Simulation summary

MS-B86bl gives CsRb3C4O4 [Amm2] (remark: doubtful: the cell and its end members may not have kept one structure) an energy of mixing from CsCO and RbCO in the I4/mmm structure of 5.067 meV/atom.